At the r2SCAN+U level, LiEuCu2F8 (space group I422) shows a ΔE<sub>hull</sub> of 32 meV atom⁻¹ and a volumetric mass density of 5.07 g cm⁻³.